Calculated properties

| Compound | Space group | System | Method | Lattice parameter a [Å] | Lattice constant c [Å] | Mean distance between the dopant and its 3 nearest neighbours [Å] | Relative change in volume per atom [%] |
|---|---|---|---|---|---|---|---|
| ordered GaTe0.75Se0.25 | P3m1 | substitutional Bi impurity at the Se site, 1/4 substitution | PBE+D3(BJ) | 4.049 | 16.33 | 2.698 | 1.123 |